LaHg3Al (I4mm), +0.5% biaxial strain in the (001) plane
functional: SevenNet-l3i5 (machine-learned potential)
E_strained − E_unstrained: 0.167 meV atom⁻¹
mean in-plane normal stress in the tension-positive convention: 0.213 GPa

SrMgAg5 (I-4m2), +0.75% uniaxial strain along [001]
functional: PET-OMAD-S (machine-learned potential)
E_strained − E_unstrained: 0.374 meV atom⁻¹
uniaxial stress (tension positive): 0.784 GPa

Ag3AuTeSe (R3), -0.8% biaxial strain in the (0001) plane
functional: revTPSS
E_strained − E_unstrained: 0.907 meV atom⁻¹
mean in-plane normal stress in the tension-positive convention: -0.751 GPa

wurtzite BP (P63mc), -1% biaxial strain in the (0001) plane
functional: PET-OMAD-S (machine-learned potential)
E_strained − E_unstrained: 3.160 meV atom⁻¹
mean in-plane normal stress in the tension-positive convention: -4.426 GPa

ScAlPAs (R3m), +1% biaxial strain in the (11-20) plane, other dimensions held
functional: r²SCAN+D3(BJ)-ATM
E_strained − E_unstrained: 2.507 meV atom⁻¹
mean in-plane normal stress in the tension-positive convention: 1.632 GPa

Mg3Zn2Te5 (I-4m2), +2.25% uniaxial strain along [001]
functional: DFT-r2SCAN
E_strained − E_unstrained: 1.638 meV atom⁻¹
uniaxial stress (tension positive): 0.760 GPa

K2AgIrCl6 (P-3m1), +1% uniaxial strain along [1-100]
functional: DFT-PBEsol
E_strained − E_unstrained: 0.170 meV atom⁻¹
uniaxial stress (tension positive): 0.199 GPa

Y2AlSi2 (Immm), +1% biaxial strain in the (001) plane
functional: PET-OMAD-S (machine-learned potential)
E_strained − E_unstrained: 2.181 meV atom⁻¹
mean in-plane normal stress in the tension-positive convention: 1.729 GPa

GaAlB2N4 (Pm), -3% biaxial strain in the (010) plane
functional: LAK
E_strained − E_unstrained: 34.72 meV atom⁻¹
mean in-plane normal stress in the tension-positive convention: -21.82 GPa

Cs2BaCd2Se4 (C2/m), +1.2% uniaxial strain along [100]
functional: BEEF-vdW
E_strained − E_unstrained: 0.549 meV atom⁻¹
uniaxial stress (tension positive): 0.405 GPa

ordered Hf0.5Zr0.5O2 (Pmn21), -1.5% uniaxial strain along [100]
functional: DFT-r2SCAN
E_strained − E_unstrained: 1.991 meV atom⁻¹
uniaxial stress (tension positive): -4.281 GPa

Na4AuIBrCl (P2/m), +1.6% uniaxial strain along [001]
functional: DFT-PBEsol
E_strained − E_unstrained: 0.529 meV atom⁻¹
uniaxial stress (tension positive): 0.400 GPa

GaAlB2P4 (Pm), -0.8% biaxial strain in the (100) plane
functional: DFT (LDA)
E_strained − E_unstrained: 1.762 meV atom⁻¹
mean in-plane normal stress in the tension-positive convention: -2.307 GPa

Be3ZnS2Se2 (R3m), -4.5% biaxial strain in the (0001) plane, other dimensions held
functional: DFT-r2SCAN
E_strained − E_unstrained: 47.30 meV atom⁻¹
mean in-plane normal stress in the tension-positive convention: -10.84 GPa

ordered MgS0.2Se0.8 (I4/mmm), -0.75% biaxial strain in the (001) plane
functional: PET-OMat-S (machine-learned potential)
E_strained − E_unstrained: 0.969 meV atom⁻¹
mean in-plane normal stress in the tension-positive convention: -1.035 GPa

stishovite (SiO2) (P42/mnm), -3% uniaxial strain along [100]
functional: DFT-r2SCAN
E_strained − E_unstrained: 8.229 meV atom⁻¹
uniaxial stress (tension positive): -10.96 GPa